Formula & System & Functional & Remark & Result \\
\hline
S adatom on Ru(10-11) & 1.5 × 10¹⁴ S atoms/cm², lowest-energy position & BEEF-vdW on rescaled rev-vdW-DF2 geometries & the same calculation in rev-vdW-DF2 missed its lab check on pure metals & adsorption energy Ead of sulfur with μ_S = E(H2S) − E(H2) (gas-phase molecules, Ead < 0 exothermic) -2.83 eV \\
atomic B on the Si/Ti-terminated C54-TiSi2(131) surface & axis order a < b < c, 1.4 B·nm⁻², most stable site & RPBE on rescaled rev-vdW-DF2 geometries & the same calculation in rev-vdW-DF2 missed its lab check on pure metals & adsorption energy for BH3(g) + * → B* + 3/2 H2(g) (negative if exothermic) -0.56 eV \\
one H2S molecule on free-standing monolayer h-BN with a 13-atom hole (the three rings about one B) whose 9 rim atoms each carry one H & - & rev-vdW-DF2 on r2SCAN+rVV10 geometries & r2SCAN+rVV10 missed its lab check on the few such cases measured & Ead at the equilibrium physisorption distance (negative means bound) -0.300 eV \\
sulfur atom adsorbed on the Si termination of TaSi2(10-12) & 1.0 × 10¹⁴ S atoms/cm², lowest-energy position & RPBE on rescaled rev-vdW-DF2 geometries & the same calculation in rev-vdW-DF2 missed its lab check on pure metals & adsorption energy Ead of sulfur with μ_S = E(H2S) − E(H2) (gas-phase molecules, Ead < 0 exothermic) -1.70 eV \\
carbon atom adsorbed on the Al termination of Al3Ta(110) & 1.4 × 10¹⁴ C atoms/cm², lowest-energy position & rev-vdW-DF2 & this method missed its lab check on pure metals & Ead for CH4(g) → C(ad) + 2 H2(g) (Ead < 0 exothermic) 2.65 eV \\
InN(000-1):H & reaction AlCH3(g) → AlCH3* (adsorption of a growth species), H-covered to 0.75 monolayer, 1.30 nm² periodic surface cell & HSE06-D3(BJ)//r2SCAN+rVV10 & not checked against measurements; a bond of the slab itself opens; its electronic state is in doubt & E_ads (negative for exothermic adsorption) -2.30 eV \\
atomic S on the Si-terminated MnP-type RhSi(011) surface & axes b < a < c, 1.3 S atoms/nm², most stable site & rev-vdW-DF2 & this method missed its lab check on pure metals & adsorption energy Ead of sulfur with μ_S = E(H2S) − E(H2) (gas-phase molecules, Ead < 0 exothermic) -1.05 eV \\
clean (2×2)-reconstructed InAs(111)B surface & reaction As2(g) → As2* (adsorption of a growth species), 1.92 nm² surface cell & HSE06-D3(BJ)//r2SCAN+rVV10 & not checked against measurements; a bond of the slab itself opens & E_ads (negative for exothermic adsorption) -1.30 eV \\
atomic H on the Si-terminated hexagonal MoSi2(10-11) surface & 1.4 × 10¹⁴ H atoms/cm², lowest-energy position & rev-vdW-DF2 & this method missed its lab check on pure metals & ΔE_H = E(H*) − E(*) − ½ E(H2, gas) -0.44 eV \\
one H2 molecule on free-standing monolayer 1H-MoSe2 with a vacancy of one Mo and three of its Se neighbours (cut from the upper face) & - & r2SCAN+rVV10 & r2SCAN+rVV10 missed its lab check on the few such cases measured; the defect has reconstructed, with an atom moved to another site; the molecule can also react with the sheet & adsorption energy in the physisorption well on the upper side, negative if bound -0.062 eV \\